Computed values

Calculations on Hf₂BBi (P6₃/mmc) with DFT-r2SCAN yield a cell volume per atom of 19 Å³ per atom.
With DFT-r2SCAN, we obtain for Zr5Os (C2/m) a cell volume per atom of 21 Å³ per atom.
With harmonic phonons (r2SCAN+U, with PBEsol+U's Born charges), we obtain for MnLi₂O₂F (C2/m) a softest zone-centre optic mode frequency (r²SCAN+U, negative when imaginary) of 122 1/cm, a highest zone-centre mode frequency from r²SCAN+U, neglecting LO–TO splitting of 656 1/cm, a min ωph(q) over cell-doubling q (r2SCAN+U, < 0 if imaginary) of 62 1/cm, an imaginary soft-mode frequency from r2SCAN with a Hubbard U correction (most negative value, 0 if none) of 0 1/cm, a highest lattice vibrational frequency from r2SCAN with a Hubbard U correction of 715 1/cm and a r²SCAN+U mean phonon frequency ⟨ω⟩ of 346 1/cm.
With DFT-HSE06, we obtain for ScCdLiO₃ (Imm2) a formation energy per atom of -2.4 eV atom⁻¹.
Calculations on AgNb₅Hf₂ (P4/mmm) with DFT-r2SCAN yield a formation energy per atom of 0.0 eV atom⁻¹.
Calculations on CuZnAsSe4 (I-4) with DFT-HSE06 yield a theoretical band gap of 1.2 eV.
Calculations on Nb₄ErC₅ (C2/m) with a learned potential, on a structure that the potential relaxed and DFT didn't yield an equilibrium volume V0 from ML force field relaxation only (no DFT relaxation) of 11.65 Å³ per atom, a MLIP formation energy (MLIP-relaxed structure, no DFT relaxation) of -0.663 eV atom⁻¹ and a MLIP energy above competing phases (MLIP-relaxed structure, no DFT relaxation) of -7 meV/atom.
With r2SCAN+rVV10, harmonic, we obtain for cubic cesium tin bromide (Pm3̄m) (element: Cs) a lowest optical phonon frequency ω_opt(Γ) in r2SCAN (< 0 if imaginary) of 28 1/cm, a r2SCAN maximum zone-center phonon frequency without the nonanalytic correction of 58 1/cm, a lowest r2SCAN phonon frequency at zone-boundary points q = G/2 (negative if imaginary) of -23 1/cm, a phonon ω_min (r2SCAN, negative if imaginary, else 0) of -23 1/cm, a maximum phonon frequency (r2SCAN) of 175 1/cm and an ω_tilt of the octahedra in r2SCAN (< 0 if imaginary) of -23 1/cm.